| Formula | Space group | Theory | Mean atomic volume [Å3/atom] |
|---|---|---|---|
| rhombohedral lithium zinc molybdenum oxide (Li₂ZnMo₂O₈) | R3, #146 | r²SCAN | 15.1 |
| trigonal strontium tantalum sulfide (Sr₄Ta₂S₉) | P321, #150 | r²SCAN | 25.0 |
| monoclinic yttrium hafnium nitride (Y₁₀HfN₁₂) | Cm, #8 | r²SCAN | 14.2 |
| trigonal indium gallium telluride (In₃GaTe₄) | P31m, #157 | r2SCAN+rVV10 | 34.4 |
| monoclinic gallium aluminum telluride (GaAlTe₂) | C2/c, #15 | r²SCAN | 33.3 |
| CuSc3O6 | P-1 | r²SCAN | 11.4 |
| rhombohedral MgB₂N₂ | R3̄m, #166 | r2SCAN+rVV10 | 7.2 |
| cubic intermetallic LaPtCu₄ | F4̄3m, #216 | r²SCAN | 15.3 |